Calculated properties

Crystal  Symmetry  System  Functional  Remark  Lowest optical phonon at the zone centre (negative if imaginary) [cm⁻¹]
HfSiTe  -  two-dimensional (2D) nanosheet, strained +0.5% along both in-plane axes  r²SCAN  -  59.11
Ge3Si5  Pmm2  +4.5% biaxial strain in the (001) plane, other dimensions held  GFN1-xTB (tight binding)  -  85.13
GaAs  -  two-dimensional (2D) nanosheet  GGA-PBE  -  -110.3
L12 AuAg₃  -  -  EAM (force field)  -  98.65
SbAlPAs  P3m1  -  GGA-PBE  -  40.85
EuGe2-type CaSi₂  -  -  r²SCAN  doubtful: differences from other cells or methods may come from unequal k-meshes, smearings or other settings  180.3
zinc-blende CdSe  F-43m  +0.75% biaxial strain in the (111) plane  PET-OMat-S (machine-learned potential)  -  152.0
Pd3Cu  I4/mmm  -  EAM (force field)  -  137.4